DFT results

Calculations on Sc2CaSi2 (space group No. 99) with PET-OMAD-S (machine-learned potential) yield a softest optical mode frequency at q = 0 (negative if unstable) of 79.93 1/cm.
Calculations on ordered Al0.5Ga0.5N (space group No. 156) with DFT-PBEsol yield a softest optical mode frequency at q = 0 (negative if unstable) of 181.3 1/cm.
Calculations on NbHfN2 (space group No. 187) with DFT-PBE yield a softest optical mode frequency at q = 0 (negative if unstable) of 131.4 1/cm.
Calculations on TiTaSi2 (space group P-6m2) (+1.2% uniaxial strain along [001]) with DFT-PBEsol yield a softest optical mode frequency at q = 0 (negative if unstable) of 134.8 1/cm.
With PET-OMat-S (machine-learned potential), we obtain for YSc2N3 (space group Immm) a softest optical mode frequency at q = 0 (negative if unstable) of 144.9 1/cm.
Calculations on AgLiCl2 (space group No. 166) with PBE+D3(BJ) yield a softest optical mode frequency at q = 0 (negative if unstable) of 88.31 1/cm.
Calculations on ordered Si0.5Sn0.5 (space group No. 166) (+2% (11-20) biaxial strain) with GFN1-xTB (tight binding) yield a softest optical mode frequency at q = 0 (negative if unstable) of 41.73 1/cm.
With DFT (LDA), we obtain for cubic HfPbO3 a softest optical mode frequency at q = 0 (negative if unstable) of -122.7 1/cm, a relative permittivity εr (electronic contribution, averaged over directions) of 6.654, a static refractive index n(0) averaged over directions of 2.579 and a birefringence (ne − no) of 0.000.
With DFT-r2SCAN, we obtain for BaSeS (space group No. 9) a softest optical mode frequency at q = 0 (negative if unstable) of 54.96 1/cm.
With DFT-PBE, we obtain for Nb2LiKO6 (space group No. 146) (remark: doubtful) a softest optical mode frequency at q = 0 (negative if unstable) of 15.34 1/cm.
Calculations on ordered Sn0.25Ge0.75O2 (space group No. 3) (uniaxial strain ∥ [001]: +2%) with DFT-PBEsol yield a softest optical mode frequency at q = 0 (negative if unstable) of 158.2 1/cm, a relative permittivity εr (electronic contribution, averaged over directions) of 4.746 and a static refractive index n(0) averaged over directions of 2.179.
Calculations on WHfO5 (space group No. 6) with PET-OMat-S (machine-learned potential) yield a softest optical mode frequency at q = 0 (negative if unstable) of 28.95 1/cm.